- Rb2MgCdF6 (space group Fm-3m), +0.75% biaxial strain in the (001) plane: r²SCAN+SOC calculated Eg 5.97 eV
- Ta5Mo3 (space group Im-3m, cubic): EAM (force field) Voigt–Reuss–Hill shear modulus 81.08 GPa, polycrystalline Young's modulus (Hill) 215.6 GPa, stiffness matrix element C11 293.7 GPa, stiffness matrix element C12 168.7 GPa, stiffness matrix element C44 96.52 GPa, VRH Poisson's ratio 0.329
- TiAlC (space group P4/nmm, tetragonal): PET-MAD-S 1.6 (machine-learned potential) Voigt–Reuss–Hill shear modulus 108.8 GPa, polycrystalline Young's modulus (Hill) 265.7 GPa, stiffness matrix element C11 305.4 GPa, stiffness matrix element C12 88.31 GPa, stiffness matrix element C13 100.4 GPa, stiffness matrix element C33 247.5 GPa
- GaAlN2 (space group Cm): DFT-r2SCAN (remark: without LO-TO splitting) ω_max(Γ) 725 1/cm
- CaCdSe2 (space group P4/mmm, tetragonal), constrained to the CaMgSe2 lattice: DFT-HSE06 (remark: doubtful) calculated Eg 0.36 eV
- SrRu2GeAs (space group I4mm, tetragonal), biaxially strained by +3% in the (001) plane: DFT-HSE06 (remark: without LO-TO splitting) ω_max(Γ) 260 1/cm
- SnB2O3Cl2 (space group P31m, trigonal): rVV10 volume per atom 13.5 Å3/atom
- zinc-blende aluminum phosphide (space group F-43m, cubic): DSH calculated Eg 2.53 eV [experimental value: band gap 2.45 eV (300 K)]
- NbTi2Ru3 (space group P4/mmm, tetragonal): DFT-HSE06 E_form -0.80 eV per atom
- BaSiTeO6 (space group P-6c2, hexagonal): DFT (LDA) (remark: doubtful: it includes the strain energy of another functional's geometry) E_form -2.52 eV per atom
- TaWZr2C4 (space group Pmm2, orthorhombic): DFT-r2SCAN density 10.16 g/cm^3, average nearest-neighbour interatomic distance 2.231 Å, lattice parameter a 3.107 Å, b-axis length 5.745 Å, c-axis length 5.453 Å, average of the 6 shortest interatomic distances from the Zr site 2.382 Å
- MgCd2Se2Te (space group Cmc2_1, orthorhombic), constrained to the MgZn2Se2Te lattice: PBEsol0 calculated direct band gap 2.338 eV